Simulation summary

Q: What does r²SCAN give for interstitial Co in monoclinic HfO2 in P21/c (net spin 1 μB at charge 0 and 0 μB at charge -1) (remark: the host also self-traps holes; such values missed their lab check)?
A: The 0 K emission peak width (FWHM) for capture of a VBM hole by the -1 charge state is 0.46 eV.